DFT results

* GaZrHf in Fmmm: DFT (r2SCAN) modulus of rigidity 65.8 GPa, elastic modulus 167 GPa, Poisson's coefficient ν 0.27, ρ_calc 9.43 g/cc, bulk modulus B 118 GPa, universal elastic anisotropy (AU) 0.44
* Al4As2O9 in Pbam: DFT (r2SCAN) modulus of rigidity 81.0 GPa, elastic modulus 199 GPa, Poisson's coefficient ν 0.23, ρ_calc 3.95 g/cc, bulk modulus B 121 GPa, universal elastic anisotropy (AU) 0.45